Computed values

Formula	Space group	System	Theory	Remark	Result
BaAuBi	P63/mmc	-	PBEsol	-	elastic constant C44 22.17 GPa; Poisson's ratio (Hill average) 0.273; longitudinal speed of sound in a polycrystal 2.858 km/s; transverse speed of sound in a polycrystal 1.598 km/s; elastic Debye temperature 167.5 K
Cr3CuZn4	Im-3m	-	PBEsol	-	density of states within about 0.4 eV of the Fermi level 0.599 states/eV per atom; largest spin moment on one atom 2.917 μB
Co2Cu3Al5	P4/mmm	-	PBE	-	lowest optical phonon at the zone centre (negative if imaginary) 79.44 cm⁻¹
matlockite-type SrFBr	P4/nmm	+5.4% shear strain between [001] and [110]	PBEsol	-	mean distance to the nearest neighbour 2.692 Å; shortest distance from F to its first shell of neighbours 2.473 Å; longest distance from F to its first shell of neighbours 2.516 Å
GeSiO4	P21212	+2.4% biaxial strain in the (100) plane	PBEsol	-	longest distance from O to its first shell of neighbours 1.953 Å; strain normal to the (100) plane -1.811 %
TiGaAl2Sb4	P-4m2	-	PBE	-	volume 30.6 Å³ per atom
Ba4Co2P3Cl3	C2/m	-	SevenNet-l3i5 (machine-learned potential)	-	formation energy -1.28 eV per atom
BeCl2	Ibam	on the lattice of BeBr2	r2SCAN+D3(BJ)	without LO-TO splitting	highest zone-center phonon 651 cm⁻¹